Computed values

With DFT (LDA), we obtain for ZrHf<sub>2</sub>W (space group P4/mmm) (cell parameters taken from ZrTi<sub>2</sub>W) a D(E) averaged from about 0.2 eV below to about 0.2 eV above E<sub>F</sub> of 1.317 states/eV per atom and an average band velocity magnitude at E<sub>F</sub> of 4.358 10⁵ m/s. Calculations on CuO (space group P42/mmc) (+2.4% uniaxial strain along [001], other dimensions held) with SCAN yield a D(E) averaged from about 0.2 eV below to about 0.2 eV above E<sub>F</sub> of 0.547 states/eV per atom and an average band velocity magnitude at E<sub>F</sub> of 3.029 10⁵ m/s. Calculations on ScAgCuCd (space group F-43m) with vdW-DF-cx yield a D(E) averaged from about 0.2 eV below to about 0.2 eV above E<sub>F</sub> of 0.635 states/eV per atom and an average band velocity magnitude at E<sub>F</sub> of 5.041 10⁵ m/s. With HSE12s, we obtain for NbMoAs<sub>2</sub> (space group P3m1) a D(E) averaged from about 0.2 eV below to about 0.2 eV above E<sub>F</sub> of 0.416 states/eV per atom.